Computed values

[r²SCAN] RuK2Cs2O4 (C2/m, monoclinic): rms displacement at 298 K (Ru, a) = 0.103 Å, rms displacement at 298 K (Ru, b) = 0.093 Å, rms displacement at 298 K (Ru, c) = 0.113 Å, rms displacement at 298 K (O, a) = 0.161 Å, rms displacement at 298 K (O, b) = 0.105 Å, rms displacement at 298 K (O, c) = 0.159 Å